Calculated properties

Calculations on CoRuNi2Si2 (Pmn2_1) with optB86b-vdW (remark: doubtful: it includes the strain energy of another functional's geometry) yield an alloy formation enthalpy from the Pnma parent compounds CoNiSi and RuNiSi of 22.79 meV per atom.